nickel solute at the Σ3[11̄0](111) symmetrical tilt grain boundary in body-centered cubic molybdenum (solute at the most compressed Mo site of the GB, 1 atom per 0.69 nm²) was studied in DFT-r2SCAN (remark: this method missed its lab check), where its solute binding energy relative to a substitutional site in bulk Mo, negative if bound equals -1.59 eV.